First-principles data

Formula  Space group  Theory  Relative energy vs. the Pm polymorph [meV/atom]  Polycrystalline shear modulus in the Voigt-Reuss-Hill approximation [GPa]  Young's modulus (Voigt–Reuss–Hill average) [GPa]  Isotropic Poisson ratio (VRH)
skippenite (Bi2Se2Te)  R-3m, rhombohedral  LDA  7.23  27.51  68.79  0.250